YNi5B2 (Immm), hafnium on the yttrium site, substituted fraction x = 1/4; MACE-MPA-0 (machine-learned potential); ΔE_sub 0.18 eV
LaYGa2O6 (R32); SevenNet-0 (machine-learned potential); maximum phonon frequency at Γ (simulation cell) 658.3 cm^-1
ordered Cd0.5Zn0.5S (I-42d); Stillinger-Weber (force field); G_Hill 34.01 GPa; VRH-averaged elastic modulus E 88.11 GPa; elastic modulus C11 110.8 GPa; elastic modulus C12 54.72 GPa; elastic modulus C13 51.94 GPa; elastic modulus C33 107.5 GPa
HfV3In2C2 (P3m1); HISS; density of states N(E) averaged over approximately EF ± 0.2 eV 0.377 states/eV per atom
FeNi7 (P-6m2); PET-OMat-S (machine-learned potential); G_Hill 78.47 GPa; VRH-averaged elastic modulus E 205.1 GPa; elastic modulus C11 300.8 GPa; elastic modulus C12 136.2 GPa; elastic modulus C13 95.71 GPa; elastic modulus C33 333.6 GPa
Ti3Nb3Ta2C6 (Pm); r2SCAN; formation energy from the elements -0.79 eV per atom
ZrTiN (C2/m), neutral nitrogen vacancy, periodic cell with 36 atoms; r2SCAN; average outward relaxation of the first-neighbor shell around the defect 0.065 angstrom; greatest distance moved by any host atom 0.111 angstrom
TiRuZn (I4mm), neutral zinc vacancy, 27-atom simulation cell, with respect to the elemental phases; MACE-MPA-0 (machine-learned potential); E_form 1.97 eV